Calculated properties

At the r2SCAN ΔSCF level, a Mo atom (bonded to 9 Mo at 2.59 to 3.14 Å; in the electrode's outer plane) in a stack of amorphous Al2O3 between Mo(110) electrodes with 6.2 more O per nm² (remark: atoms' shifts narrowly missed their lab check; one small model of the interface; the stack has a lower, rebuilt form) shows a Mo 3d5/2 BE (vs. EF, calibrated to one measured line) of 227.83 eV and a ΔEB(Mo 3d) relative to the mean line inside the electrode of -0.24 eV.

At the rev-vdW-DF2//r2SCAN+rVV10 level, RuO4 adsorbed on hydroxylated monoclinic ZrO2(-111), with 4.5 bridging OH per nm² (coverage 0.75 per nm², intact) (remark: not checked against measurements; a bond of the surface opens) shows an adsorption energy (negative if bound) of -1.08 eV.

According to harmonic transition-state theory on rev-vdW-DF2, the reaction AlH2(N(CH3)3)* → AlH2* + N(CH3)3* on Ni(111) (remark: this method missed its lab check on barriers; only an estimate, as no saddle converged; a reactant or product has no intact minimum; further bonds break past the saddle) has a log10(k1/s⁻¹), forward step, T = 200 °C of 0.7, a log10(k1/s⁻¹), forward step, T = 300 °C of 2.7 and a log10(k1/s⁻¹), forward step, T = 400 °C of 4.0.

At the r2SCAN+rVV10 level, tetragonal (P42/nmc) Hf0.5Zr0.5O2 with Lu on 18.8% of the cation sites and compensating vacancies on 4.69% of the O sites (stress-free, one quasi-random Hf13Zr13Lu6O61 cell) (remark: nearer to cubic than to tetragonal) shows a density of 8.599 g/cm³ and an effective polar phonon wavenumber of 244 1/cm.

At the ωB97M-V without VV10//ωB97X-D3(BJ) level, gaseous Si3H8 (name: trisilane) (remark: not checked against measurements) shows a static electronic polarizability (αxx + αyy + αzz)/3 of 13.8 Å^3.

According to transition-state theory on r2SCAN+rVV10, one Ne atom in vitreous Si3N4 (remark: not checked against measurements; a learned potential made the glass; uncertain by an order of magnitude or more; a real film may be far more permeable; in some cells the top is approximate, as no saddle converged) has a lg P at 25 °C (permeability P in mol/(m·s·Pa), dilute permeant, median over 5 cells) of -88.8, a lg P at 200 °C (permeability P in mol/(m·s·Pa), dilute permeant, median over 5 cells) of -61.2, a lg P at 400 °C (permeability P in mol/(m·s·Pa), dilute permeant, median over 5 cells) of -47.3 and a lg P at 900 °C (permeability P in mol/(m·s·Pa), dilute permeant, median over 5 cells) of -33.0.

According to r2SCAN ΔSCF on r2SCAN+rVV10 geometries, a C atom (in C9H24HfN3; bonded to 3 H and N; C-N 1.46 Å) of the adsorbed product of the step Hf(NEtMe)4 → Hf(NEtMe)3* + NEtMe* on bare monoclinic HfO2(-111) (coverage 0.76 per nm²) (remark: not checked against measurements; the product may have lower forms) has a XPS chemical shift of C 1s referenced to C bonded to 3 H and one N in TEMAHf vapor of -0.28 eV, an initial-state C 1s binding energy shift with respect to C bound to 3 H and N in gaseous TEMAH of 0.66 eV and a final-state contribution to the C 1s core-level shift relative to C bonded to 3 H and N in gas-phase Hf(NEtMe)4 of -0.94 eV.

According to LAK on r2SCAN geometries, an O atom (bonded to 2 Ga and 1 Zn; 3.81 Å from the defect) (the higher in coupling of 2 such) at an O vacancy holding one H (charge -1; as H on metal; the missing O was bonded to 3 Ga; nearest metals Ga at 1.4 Å, In at 2.1 Å, Zn at 2.4 Å, Ga at 3.3 Å and Ga at 3.4 Å) in a-InGaZnO (In:Ga:Zn = 1:3:2) (remark: such values missed their lab check; a learned potential made the glass; metals trap two of the electrons, and in HSE06 such forms are almost never as stable as charge +1) has a nuclear quadrupole coupling constant C_Q of ¹⁷O of 5.00 MHz.

According to ωB97M-V/C-PCM//B3LYP-D4, the aqueous Ga–P oxidation reaction between H2O2 and the Ga(OH)2(H2O)–PH2 molecular cluster model of GaP (microsolvated by 3 additional H2O, c(etchant) = 1 mol/L, oxidation in multiple steps) (remark: this method missed its lab check; includes the metal's uptake of water; the metal may hold too few waters) has a reactant-complex free energy at 25 °C, referenced to the free reactants of -16.0 kJ mol⁻¹, a Gibbs energy of the first intermediate relative to the separated reactants (with the bond whole and no new group other than water on the metal after the oxidant has split, 25 °C) of -323.4 kJ/mol, a ΔG of TS2 vs. separated reactants (Ga–O formation, 25 °C) of -312.4 kJ mol⁻¹, a Gibbs energy of the second intermediate relative to the separated reactants (with the bond whole and a new group other than water on the metal after the oxidant has split, 25 °C) of -326.6 kJ/mol and a ΔG of the product complex vs. separated reactants (25 °C) of -350.5 kJ mol⁻¹.

According to r2SCAN on r2SCAN+rVV10 geometries, the reaction Si-O + H2O → Si-OH + H-O of one molecule with one Si-O bond in amorphous Si4O5N2 (at one 1.62 Å bond picked as typical, with the attacked Si bonded to 3 O and 1 N, and the leaving O to 2 Si at an angle of 124° to the bond) (remark: not checked against measurements; a learned potential made the glass) has an initial-state energy (molecule next to the bond) referenced to the free gas and the bare glass of -0.34 eV.

At the HSE06 ΔSCF on r2SCAN+rVV10 geometries level, a Si atom (in Cl2HSi; bonded to H and 2 Cl, and to O of the surface) of reacted SiHCl3 (split into Cl2H2OSi (with OH from the slab, with no bond to the surface) and Cl (on Si)) on Si(100)-(2×1), with one OH and one H on each dimer, and every OH on the same side of the row (coverage 0.85 per nm²) (remark: its lab check passed, but had no case like this; other products may be lower) shows a Si 2p3/2 binding energy (referenced to the vacuum level of the adsorbate-free surface, calibrated to one measured line) of 107.45 eV and a Si 2p3/2 chemical shift referenced to the substrate's own Si 2p3/2 line of 3.77 eV.

According to r2SCAN, a C-for-Al substitution (C_{Al}) in zinc blende AlP [F-43m] (remark: this charge state isn't settled) has a shortest C–P bond length, q = 0 of 2.05 Å and a carbon displacement from the lattice site in the 0 charge state of 0.01 Å.

At the r2SCAN+rVV10 level, the reaction N-AlMeCl* + NH3 → N-AlCl(NH2)* + CH4 (co-reactant's ligand exchange; following N-H* + AlMe2Cl → N-AlMeCl* + CH4; the grafted Al is bonded to one N and one NH2 of the surface) on AlN(10-10) with NH2 on every surface Al and H on every surface N, one per atom (A = 0.93 nm² per surface cell) shows a zero-point vibrational energy (ZPVE) correction to the barrier height, measured from the adsorbed state of -0.14 eV, a ZPE(TS) − ZPE(separated reactants) of -0.03 eV, a ZPE correction to the adsorption energy of the unreacted adsorbed state of 0.11 eV and a zero-point energy correction to the reaction energy from the separated reactants to the separated products of 0.05 eV.

According to r2SCAN on r2SCAN+rVV10 geometries, a C atom (in C2H5; bonded to 2 H and C, and to Ga of the surface) of reacted GaEt3 (split into C4H10Ga (on O) and C2H5 (on Ga)) on clean a-InGaZnO4 slab (at a coverage of 0.86/nm²) (remark: one small patch, and a learned potential made the glass; other products may be lower) has a ground-state Bader charge of C of -0.32 e, a C Bader charge (core-hole state, incl. hole charge) of -1.20 e and a screening electrons gained by the adsorbate with the core hole (Bader count, which overstates charge transfer) of 0.41.

According to HSE06-D3(BJ)//r2SCAN+rVV10 with a CCSD(T) cluster correction, the reaction O-MoCl3(OH)* + H2O → O-MoCl2(OH)2* + HCl (co-reactant's ligand exchange; following O-H* + MoCl5 → O-MoCl4* + HCl and then O-MoCl4* + H2O → O-MoCl3(OH)* + HCl; the grafted Mo is bonded to one O of the surface) on SiO2(101) surface (α-cristobalite) bearing 4.9 OH/nm² as single silanols (A = 1.63 nm² per surface cell) (remark: r2SCAN+rVV10 missed its lab check on barriers) has an activation energy with respect to the adsorbed reactant of 1.06 eV, a ΔETS with reactants at infinite separation as reference of 0.01 eV, an activation energy of the reverse reaction starting from the adsorbed products of 0.29 eV and an overall kinetic barrier for reaction and desorption (largest cumulative climb between any state and a later one) of 1.25 eV.

According to B3LYP-D4/C-PCM, the second transition state in the aqueous cleavage of the Si-N bond of Si(NH2)2(OH)-NHSiH3 (a cluster model of silicon nitride) by water (helped by F⁻) (3 further explicit waters, etchant at 1 mol/L, associative path; at this point: 2 H transfers) has a length of the Si–N bond to the leaving group of 1.746 Å and an imaginary frequency (absolute value) of 865 1/cm.